## Ag3Sc3HfS8 [C2/m, monoclinic]
r2SCAN meta-GGA results
C46: 0.4 GPa

## FrInP2S7 [C2, monoclinic]
HSE06 hybrid DFT results
calculated bandgap energy: 3.12 eV

## ordered Mg0.2Cd0.8Se [R3m, rhombohedral]
r²SCAN+rVV10 results
main component Vzz of the EFG tensor at Mg: 0.051 ×10²¹ V/m²
quadrupole asymmetry parameter for magnesium: 0.00
magnitude of e²qQ/h at the Mg site: 0.247 MHz
frequency of the uppermost Mg NQR line: 0.074 MHz

## La2PdZn5 [Cmcm, orthorhombic]
r2SCAN meta-GGA results
C11: 132 GPa
C12: 43.7 GPa
C13: 55.8 GPa
C22: 109 GPa
C23: 54.4 GPa
C33: 121 GPa